Q: What does ωB97X-D3(BJ) give for gaseous AgCl(NH3)⁻ (doublet, in loosely held pieces, anion of: amminechlorosilver)?
A: The Hirshfeld partial charge on silver is -0.33 e, the Hirshfeld partial charge on chlorine is -0.57 e, the Hirshfeld spin population on the Ag atom is 0.90 and the Hirshfeld spin population on the Cl atom is 0.07.

Q: What does ωB97X-D3(BJ) give for gaseous Ag(allyl)⁻ (doublet, anion of: (allyl)silver)?
A: The Hirshfeld partial charge on silver is -0.41 e, the Hirshfeld charge of the allyl group is -0.59 e, the Hirshfeld spin population on the Ag atom is 0.84 and the Hirshfeld spin population on the allyl ligand is 0.16.